DFT results

crystal	case	method	ionization potential [eV]
ZrSSe	two-dimensional structure, biaxial in-plane strain ε = -1.6%	WC	5.6